With r²SCAN, we obtain for Ta7Ge (Pm-3) (on the lattice of V7Ge) a mean distance to the closest neighbouring atom of 2.437 Å and a d_avg (Ta site to first-shell neighbours) of 2.742 Å.

Calculations on ZnSn2PbTe4 (Pmm2, orthorhombic) (1 GPa) with r²SCAN yield a reflectance (589 nm) of 54.07 %, a n(589 nm) of 4.594, a k (589 nm) of 2.952, a n(193 nm) of 1.325 and a k (193 nm) of 1.840.

With HSE, we obtain for GaNi2V (P4/mmm, tetragonal) a computed bandgap of 0.00 eV.

With r²SCAN+D3(BJ), we obtain for CuGaInO4 (R3m, rhombohedral) a computed bandgap of 0.00 eV.

Calculations on Cr3NiP4 (Cc) with PET-OMat-S (machine-learned potential) yield an enthalpy of formation of -0.50 eV per atom.

Calculations on CrS (P63/mmc, hexagonal) with r²SCAN (remark: not the ground state) yield a C13 of 41.71 GPa, a C33 of 166.7 GPa, a C44 of 18.79 GPa, a maximum spin magnetic moment on a single atom of 3.728 μB, an isotropic Poisson ratio (VRH) of 0.363 and a longitudinal wave speed cL in a polycrystal of 5.188 km/s. Measurements on CrS (monoclinic, C2/c) find an ordered moment of 3.4 μB (for Cr, neutron diffraction).

With r²SCAN, we obtain for Ni2Ru5Ge4 (P3m1, trigonal) (lattice parameters set to Co5Ni2Ge4 values) a mean distance to the closest neighbouring atom of 2.376 Å and a d_avg (Ru site to first-shell neighbours) of 2.578 Å.

Calculations on Mg4Na2Cs2Sb3As (I4mm, tetragonal) with HSE yield an atomic volume of 33.3 Å³ per atom.